monazite-type BiPO4 (space group P21/c), Zr on Bi's site by r²SCAN with HSE06 band edges (remark: further charges may be stable) => unpaired-spin count for q = +1 0.00, unpaired-spin count for q = 0 1
Ba2NdMoO6 (space group P-1), (010) surface, ending in half a plane of Nd over BaO2 by r²SCAN+U (remark: The ionisation energy lies outside the usual range, so it may be wrong; 4f levels left out) => unoccupied surface-state position below the conduction band edge 0.22 eV, average surface stress (f_xx + f_yy)/2 (positive in tension) 0.6 N/m
CaInIrO₆ (space group P3̄1c), neutral missing iridium atom, iridium chemical potential at its upper limit by r2SCAN => formation energy before relaxation 12.49 eV, total magnetic moment change ΔM 3.1 μB
Li₄Ca₂MgSi₂N₆ (space group C2/m), missing magnesium atom by r²SCAN with HSE06 band edges (remark: further charges may be stable) => (2-/-) thermodynamic transition level above the valence band edge 1.57 eV, (2-/-) thermodynamic transition level below the conduction band edge 3.02 eV
Ir (space group Fm-3m), Mn migration by the vacancy mechanism, fcc, on Ir's site, paired with a vacancy of Ir by r2SCAN => 3D migration energy barrier E_m 2.53 eV, maximum E_saddle among steps that move the dopant 1.14 eV, diffusional activation energy 4.20 eV, vacancy formation energy 1.58 eV, solute–vacancy binding energy E_b (E_b > 0 for attraction) -0.09 eV
LaPt4Ge12 (space group Im-3), (100) surface, ending in LaGe4 over 4 Ge by r2SCAN => WF 3.92 eV
Cs2Ac2ZrSe6 (space group C2/m), Tm on Ac's site by r²SCAN+rVV10 with HSE06 band edges (remark: 4f levels left out) => (0/+) thermodynamic transition level above the valence band edge 0.51 eV, donor ionization energy (0/+) 2.17 eV
Ca₆Bi₂AsP (space group P2₁/c), substitutional cobalt impurity at the calcium site, 4e site at (0.14, 0.04, 0.25), most favorable growth conditions for the defect by r²SCAN+rVV10 with HSE06 band edges => energy of defect formation with the Fermi level at the gap centre 2.04 eV
RbLiBr₂ (130) (space group Cmcm), Li-terminated, with Rb beneath, from the bulk band edges by r²SCAN+rVV10 => E_vac − E_CBM 1.15 eV
6H-barium ruthenate (0001), Ru-terminated, with 3 O beneath and, on the other side, terminated by 3 O, with Ba beneath by r2SCAN => averaged surface energy E_surf 1.28 J m-2, average tensile surface stress (τ_11 + τ_22)/2 -1.2 N/m
sodium monophosphide (NaP) (space group P2₁2₁2₁), substitutional sulfur impurity at the phosphorus site, 4a position with (x, y, z) = (0.15, 0.18, 0.12) by r²SCAN with HSE06 band edges => unpaired-spin count for q = +1 0.00, unpaired-spin count for q = 0 1, unpaired-spin count for q = -1 0.00
zinc-blende gallium(III) arsenide, substitutional zinc impurity at the gallium site next to a missing gallium atom by r2SCAN (remark: Zn_Ga–v_Ga can rearrange into a lower defect) => lowest energy found at a separation of 5.67 Å relative to the nearest-neighbor pair (charge state -4) -0.25 eV
mercury oxide (HgO) (space group P3₂21), (202̄1) face, O-terminated, with a half-occupied layer of Hg and Hg beneath, from the bulk band edges by r²SCAN+rVV10 => E_vac − E_CBM 4.82 eV
Mn₀.₂₅Zn₀.₇₅Pd (space group P4/mmm), random solid solution by r2SCAN => formation energy from the elements -0.57 eV per atom
GaAl₂N₃ (space group Cc), hydrogen in an interstitial position, growth conditions most conducive to defect formation by r²SCAN with HSE06 band edges => formation energy (charge +1, Fermi level at VBM) -0.22 eV, formation energy (charge -1, Fermi level at VBM) 5.77 eV
Ti₃TaC₄ (210) (space group Pm3̄m), Ti₂C₂-terminated, with TiTaC₂ beneath and, on the other side, TiTaC₂-terminated, with Ti₂C₂ beneath by r2SCAN => averaged surface energy E_surf 2.78 J m-2, average tensile surface stress (τ_11 + τ_22)/2 0.8 N/m
Cu₂GaAlO₄ (101̄1) (space group P3̄m1), terminated by a half-occupied layer of Ga, with O beneath by r2SCAN => WF 4.15 eV
BaLaBS₄ (001) (space group P2₁/m), Ba-terminated, with S beneath by r2SCAN => average surface stress (f_xx + f_yy)/2 (positive in tension) 0.7 N/m
stannite-type Cu₂CdGeTe₄, copper-on-germanium antisite by r²SCAN+rVV10 with HSE06 band edges (remark: further charges may be stable) => unpaired-spin count for q = -2 1
tetradymite (Bi₂Te₂S), substitutional cerium impurity at the bismuth site by r²SCAN+rVV10 with HSE06 band edges (remark: further charges may be stable) => (0/+) thermodynamic transition level above the valence band edge 0.12 eV, donor ionization energy (0/+) 0.66 eV
Ti₂Pt₂AlSb (101) (space group I4̄2d), Pt-terminated, with TiSb beneath and, on the other side, TiSb-terminated, with Pt beneath by r2SCAN => averaged surface energy E_surf 1.86 J m-2, E − E_VBM of occupied surface states 0.33 eV, unoccupied surface-state position below the conduction band edge 0.47 eV, average tensile surface stress (τ_11 + τ_22)/2 1.9 N/m
CuInSeS (space group I2₁2₁2₁), neutral missing copper atom, copper chemical potential at its upper limit by r2SCAN => formation energy before relaxation 0.59 eV
lithium niobite (LiNbO₂) (space group R3m), (011̄11) face, O-terminated, with Nb beneath and, on the other side, O-terminated, with Li beneath by r2SCAN => averaged surface energy E_surf 1.85 J m-2, average tensile surface stress (τ_11 + τ_22)/2 0.2 N/m
LiMnFeF6 (space group P321) by r²SCAN+U => computed band gap 2.08 eV
Zn₃TeSe₂ (space group Cc), substitutional fluorine impurity at the tellurium site, growth conditions most conducive to defect formation by r²SCAN+rVV10 with HSE06 band edges => formation energy (charge +1, Fermi level at VBM) 0.36 eV, formation energy (charge 0, Fermi level at VBM) 2.46 eV, formation energy (charge -1, Fermi level at VBM) 3.50 eV
(V₀.₂₅Nb₀.₇₅)₂GaC (space group P6₃/mmc), random solid solution by r2SCAN => average first-neighbour V–C interatomic distance 2.06 angstrom, average first-neighbour Nb–C interatomic distance 2.17 angstrom
Hf₃Si (110) (space group Pm3̄m), terminated by a half-occupied layer of HfSi, with 2 Hf beneath by r2SCAN => outward displacement of the outermost Hf atoms relative to the slab centre -0.05 angstrom, outward displacement of the outermost Si atoms relative to the slab centre -0.28 angstrom
Sr₃(BO₃)P (space group P6₃/mmc), substitutional lithium impurity at the strontium site, crystallographic site 4f, x/a = 1/3, y/b = 2/3, z/c = 0.6 by r²SCAN with HSE06 band edges (remark: further charges may be stable) => ZPL energy for electron capture by the 0 charge state 2.13 eV, Franck–Condon relaxation energy on electron trapping by the 0 charge state 0.50 eV, average phonon energy for electron capture in charge state 0 40 meV, Huang–Rhys factor (lower bound) for electron capture in the 0 charge state 12.6, classical electron capture barrier ΔE_b (initial charge 0) 1.33 eV, vertical emission energy for radiative electron capture by the 0 state 1.63 eV
cubic zinc telluride, substitutional phosphorus impurity at the tellurium site next to a substitutional phosphorus impurity at the tellurium site by r2SCAN => lowest energy found at a separation of 6.11 Å relative to the nearest-neighbor pair (charge state -2) -0.11 eV
wurtzite BeO (space group P63mc), B on Be's site next to B on Be's site by HSE06 (remark: B_Be–B_Be(-6) has rearranged away from the named sites; some electrons of B_Be–B_Be(-6) may be the host's own; B_Be–B_Be(-6) may not be converged) => metastable (6-/5-) thermodynamic transition level above the valence band edge 7.99 eV, metastable (6-/5-) thermodynamic transition level below the conduction band edge 1.59 eV
V₃Si₀.₅Sb₀.₅ (space group Pm3̄n), random solid solution by r2SCAN => V/N 13.8 Å³/atom
Ag₂VO₂(AsO₄) (space group P1̄), (001) face, terminated by a half-occupied layer of O, with Ag beneath, from the bulk band edges by HSE06 => ionization potential (IP) 7.57 eV